revPBE+D3(BJ) predicts that a neutral Ag$_{\mathrm{Cu}}$ center in rhombohedral AgCu$_3$O$_2$ (R-3m) (24-atom supercell, referenced to the pure elements) (remark: doubtful: it includes the strain energy of another functional's geometry) has a formation enthalpy of 0.43 eV.